Simulation summary

Within PET-MAD-S 1.6 (machine-learned potential), Rb2ZnF6 [Fm-3m] is found to have a G_VRH of 9.12 GPa, a VRH Young's modulus of 23.61 GPa, an elastic modulus C11 of 28.56 GPa, an elastic modulus C12 of 14.33 GPa, an elastic modulus C44 of 10.78 GPa and a ν_H of 0.294.
Ba₂ZrPdO₆ [Fm3̄m, no. 225] was studied in LC-ωPBE, where its G_VRH equals 112.6 GPa, its VRH Young's modulus equals 281.0 GPa, its elastic modulus C11 equals 361.5 GPa, its elastic modulus C12 equals 98.08 GPa, its elastic modulus C44 equals 101.4 GPa and its ν_H equals 0.248.